Computed values

MgTiGa2 in P4/mmm was studied in WC, where its wavenumber of the lowest-lying optical phonon at the Brillouin zone centre (negative if imaginary) equals 150.4 cm^-1.
cubic perovskite CaNbO$_{3}$ was studied in PET-OMat-S (machine-learned potential), where its wavenumber of the lowest-lying optical phonon at the Brillouin zone centre (negative if imaginary) equals -99.55 cm^-1.
Within PET-OMAD-S (machine-learned potential), CsCuBr2I in I4/mmm is found to have a wavenumber of the lowest-lying optical phonon at the Brillouin zone centre (negative if imaginary) of 23.69 cm^-1.
cubic K-Ba-Hg-Bi compound KBaHgBi in F-43m, No. 216 was studied in GGA-PBEsol, where its wavenumber of the lowest-lying optical phonon at the Brillouin zone centre (negative if imaginary) equals 38.04 cm^-1 and its birefringence Δn (n$_{e}$ − n$_{o}$) equals 0.000.
Within PET-OMat-S+D3(BJ) (machine-learned potential), monoclinic InAlTeSe$_{2}$ in Cm, No. 8 is found to have a wavenumber of the lowest-lying optical phonon at the Brillouin zone centre (negative if imaginary) of 27.64 cm^-1.
Within PET-OMat-S (machine-learned potential), YFe2Sn2 in I4/mmm is found to have a wavenumber of the lowest-lying optical phonon at the Brillouin zone centre (negative if imaginary) of -41.64 cm^-1.
CaSn2Te3 in P-3m1 was studied in BEEF-vdW, where its wavenumber of the lowest-lying optical phonon at the Brillouin zone centre (negative if imaginary) equals 29.81 cm^-1.
Within SevenNet-0 (machine-learned potential), orthorhombic Gd-Zn-Ga compound Gd$_{9}$ZnGa$_{2}$ in Cmmm, No. 65 is found to have a wavenumber of the lowest-lying optical phonon at the Brillouin zone centre (negative if imaginary) of 33.52 cm^-1.
tetragonal magnesium yttrium gallium oxide MgY$_{2}$GaO in P4/mmm, No. 123 was studied in MACE-MPA-0 (machine-learned potential), where its wavenumber of the lowest-lying optical phonon at the Brillouin zone centre (negative if imaginary) equals 104.3 cm^-1.
monoclinic Co-Ir compound Co$_{5}$Ir$_{2}$ in C2/m, No. 12 was studied in PET-OMat-S (machine-learned potential), where its wavenumber of the lowest-lying optical phonon at the Brillouin zone centre (negative if imaginary) equals 107.7 cm^-1.
Within vdW-DF-cx, tetragonal HgF (mercurous fluoride) in I4/mmm, No. 139 is found to have a wavenumber of the lowest-lying optical phonon at the Brillouin zone centre (negative if imaginary) of 43.16 cm^-1.
orthorhombic Pt-Au-Cu compound PtAu$_{4}$Cu$_{3}$ in Pmmm, No. 47 was studied in EAM (force field), where its wavenumber of the lowest-lying optical phonon at the Brillouin zone centre (negative if imaginary) equals 65.99 cm^-1.